DFT results

r2SCAN run on BaY2Si2O7F2 (P-1, No. 2) finished: incompressibility = 94 GPa
HSE06 run on ilmenite-type ZnTiO3 (R-3) finished: computed minimum direct energy gap = 4.88 eV, ρ_calc = 5.19 g cm⁻³, E_hull (compound itself excluded from the hull) = 25 meV per atom; vs experiment: band gap 3.1 eV, density 5.16 g/cm³
HSE06 run on Ag3PTe4 (Pmn2_1, No. 31) finished: computed Eg = 0.64 eV
r2SCAN run on SnV2O6 (P-31m, No. 162) finished: computed Eg = 0.00 eV
r2SCAN run on (112)-oriented MnFeCo2 surface (P4/mmm, No. 123) finished: surface formation energy = 2.72 J/m2
G₀W₀@HSE06 with spin-orbit coupling run on Co2Si-type Ni2Ge finished: E_inv (G0W0, negative for inverted bands) = -1.64 eV, classification margin from one-shot GW = 0.85 eV
r²SCAN+rVV10 run on (100)-oriented InGaAlSb3 surface (Imm2, No. 44) finished: ionization potential (IP) = 4.79 eV
r2SCAN run on Sb2O5 (C2/c, No. 15) finished: ρ_calc = 6.65 g cm⁻³, cohesive energy = 4.17 eV/atom; vs experiment: density 6.7 g/cm³, cohesive energy 4.2 eV per atom
r2SCAN run on ErNiAl4 (Cmcm, No. 63) finished: formation energy = -0.58 eV/atom
r2SCAN run on LaNi2H6 (P6/mmm) finished: V/N = 8.4 Å^3/atom
r2SCAN run on AsPO5 (P2_12_12_1, No. 19) finished: ρ_calc = 3.92 g cm⁻³, E_hull (compound itself excluded from the hull) = -76 meV per atom, cohesive energy = 4.67 eV/atom
r²SCAN+rVV10 run on (10-2)-oriented Pb2SiSe4 surface (P2_1/c, No. 14) finished: surface formation energy = 0.22 J/m2